Ru2Al3 (I4/mmm), P = 2.5 GPa | LDA | N(E) within ~0.2 eV of E_F 0.264 states/eV per atom
Ta4RhNi (I422) | r2SCAN | N(E) within ~0.2 eV of E_F 0.796 states/eV per atom | G_VRH 78.67 GPa | Hill-averaged Young's modulus 212.3 GPa | C11 344.0 GPa | C12 216.1 GPa | C13 145.6 GPa
NaCuIn2Se4 (Aem2) | HSE06 (remark: doubtful: it includes the strain energy of another functional's geometry) | energy relative to the ordered I-42m structure 33.13 meV atom⁻¹
PtNi4 (I4/mmm) | LDA | theoretical energy band gap 0.00 eV
MnLi4Au (Cmmm) | r2SCAN (remark: not the ground state) | cell volume per atom 15.9 Å³/atom
Mn5Pt (Pmmm) | TPSS | N(E) within ~0.2 eV of E_F 0.972 states/eV per atom
PtMoSe4 (C2/m) | rev-vdW-DF2 | N(E) within ~0.2 eV of E_F 0.580 states/eV per atom
Ni2CrSe4 (P-42m) | PBEsol+DMFT | max. long-lived d moment (PM state) 0.257 μ_B | maximum equal-time d-shell moment 1.978 μ_B | effective mass enhancement 1.448